{"formula": "electron-impact ion-pair formation from gas-phase GeH3(SiH3) producing GeH3⁻ and SiH3⁺", "xc": "r²SCAN-D4//ωB97X-D3(BJ)", "remark": "not checked against measurements", "E_th (thermochemical, 0 K) [eV]": 9.69}
{"formula": "a free-standing (-111) film of 6 cation layers cut from monoclinic (P21/c) HfO2", "case": "bare, doped with 1 Al for Hf and 1 F for O per 44 Å² cell, dopants in the second cation layer", "xc": "one-shot HSE06 on r²SCAN+rVV10 orbitals and geometries", "remark": "not checked against measurements", "solution energy (taking up corundum and HF and giving off monoclinic HfO2 and H2O) [eV per Al]": 0.266}
{"formula": "InGaZnO4 in a low-density amorphous state at 4.75 g/cm³", "case": "O atom (bonded to 2 In and 1 Zn; 2.53 Å from the defect) at interstitial H (charge -1; as H on metal; nearest metals In at 1.9 Å, In at 2.1 Å, In at 2.8 Å, In at 2.8 Å and Zn at 2.9 Å)", "xc": "HSE06 on r²SCAN geometries", "remark": "such values missed their lab check; a learned potential made the glass; the structure isn't a minimum in HSE06; usually not the lowest form at this charge", "C_Q(¹⁷O) [MHz]": 5.43}
{"formula": "gaseous BiPh3", "xc": "PBE0-D3(BJ)", "interatomic distance between the central bismuth atom and the carbon atom of the ligand [Å]": 2.240, "IAO atomic charge at the Bi centre [e]": 0.71, "Q_Bader of the central Bi [e]": 1.02}
{"formula": "the reaction Ti(CH3CH(CH3)O)4* → Ti(CH3CH(CH3)O)3* + CH3CH(CH3)O* on N/Ti-terminated TiN(100)", "xc": "rev-vdW-DF2", "remark": "this method missed its lab check", "activation barrier relative to the adsorbed reactant [eV]": 1.59, "E_a,app (from the gas-phase reactant) [eV]": -2.32}
{"formula": "monoclinic HfO2", "sg": "P21/c", "case": "Si on Hf's site next to interstitial O, in its lowest form at each charge", "xc": "r2SCAN meta-GGA", "remark": "not checked against measurements", "lowest diagonal component of the elastic dipole tensor in its principal axes, for charge state -2 and a Fermi level at the valence band edge (positive if it swells the crystal) [eV]": -14.0, "elastic dipole P_mid (intermediate eigenvalue, positive for outward expansion of the crystal), charge -2, E_F = VBM [eV]": -3.1, "maximum eigenvalue of the elastic dipole tensor P_ij for q = -2 and E_F = E_VBM (positive = expansive) [eV]": 11.2}
{"formula": "gas-phase dissociation SrCp⁻ → Sr + Cp⁻", "xc": "ωB97M-V//ωB97X-D3(BJ)", "remark": "not checked against measurements", "dissociation energy at 0 K [eV]": 1.89}
{"formula": "bare copper(111)", "case": "(cyclopentadienyl)tris(dimethylamido)hafnium adsorbed on a full inhibitor layer of iodoethane (bound by EtI → C2H5* + I*; 2.7 per nm²), less one molecule per cell,, 1.48 nm² slab cell, gas phase at 10 Pa", "xc": "transition-state theory on r²SCAN+rVV10", "remark": "not checked against measurements; with estimated vibrations", "log10 of the fractional coverage of physisorbed or chemisorbed intact molecules in equilibrium with the gas at 250 °C, not counting reactions": -4.7}
{"formula": "the gas-phase dissociative electron attachment e⁻ + Sn(OH)4 → Sn(OH)3 + OH⁻", "xc": "ωB97M-V//ωB97X-D3(BJ)", "remark": "not checked against measurements", "E_th (thermochemical, 0 K) [eV]": 2.04}
{"formula": "Al(iPr-amd)(CH3) adsorbed on Al-terminated θ-CuAl2(001)", "case": "iPr-amd: N,N'-diisopropylacetamidinate", "xc": "rev-vdW-DF2", "net charge of the adsorbed species by Bader analysis [e]": -1.13, "work function change upon adsorption at one adsorbate per 1.83 nm² [eV]": -0.59, "upper end of the adsorbate's harmonic vibrational spectrum [cm⁻¹]": 3047}
{"formula": "Si0.5Ge0.5(100)-(2×1), with one H on each dimer atom", "case": "Cl atom (bonded to Ge of the surface) of reacted SOCl2 (split into ClOS (on Si) and Cl (on Ge)), coverage 0.82 per nm²", "xc": "r²SCAN ΔSCF on r²SCAN+rVV10 geometries", "remark": "not checked against measurements; one random arrangement of the alloy; other products may be lower", "ΔE_B(Cl 2p3/2) relative to S-bonded Cl in SOCl2 gas [eV]": -3.11, "initial-state contribution to the Cl 2p3/2 core-level shift relative to Cl bonded to S in gas-phase SOCl2 [eV]": -1.30, "final-state contribution to the Cl 2p3/2 core-level shift relative to Cl bonded to S in gas-phase SOCl2 [eV]": -1.81}
{"formula": "anation of [Ga(H2O)6]³⁺ by NCS⁻ in aqueous medium to yield [Ga(NCS)(H2O)5]²⁺ and H2O", "case": "ligand, in any protonation state: thiocyanate", "xc": "PBE0-D3(BJ)/SMD//B3LYP-D4 with 12 explicit outer waters", "remark": "the same calculation in ωB97M-V/SMD missed its lab check; the method's mean absolute error on like measurements is 2.2 log units", "log₁₀ K_bind (25 °C)": -1.8}